Within r2SCAN+rVV10, V5Te8 (P-3m1) is found to have a volume per atom of 25.1 Å³ per atom.